an O vacancy near the interface of SiO2 on the polar faces of 4H-SiC (2.6 Å into the amorphous SiO2 from interface 1, the Si face, (0001), of 4H-SiC against SiO2, at a site bonded to 2 Si) was studied in HSE06 hybrid DFT (remark: one site in one model; not converged with the cell's size; this method missed its lab check), where its E(+2/0) − E_V in terms of the 4H-SiC valence band edge equals 0.64 eV, its ε(+2/0) relative to the conduction band minimum of 4H-SiC, measured downward equals 2.50 eV, its E_t − E_v (+2/0), a-SiO2 equals 2.92 eV and its separation between the amorphous SiO2 conduction-band edge and the +2/0 trap level, E_C − E_t equals 4.55 eV.